Calculated properties

BeCrO4 in I-4 | r²SCAN | CBM effective mass: 5.65 m0
Be2Ir in I4/mmm | GGA-PBEsol | electrical resistivity of a square nanowire 8 nm wide at 300 K: 18.9 uOhm cm
YLaPbO2 in C2/m | a learned potential, on a structure that the potential relaxed and DFT didn't | equilibrium volume V_0 from ML force field relaxation only (no DFT relaxation): 21.46 Å3/atom | ΔE_f with both energy and relaxation from an ML potential instead of DFT: -2.827 eV/atom | MLIP energy above competing phases (MLIP-relaxed structure, no DFT relaxation): 35 meV atom⁻¹
AlLiRb2H6 in Fm-3m | HSE | computed bandgap: 3.31 eV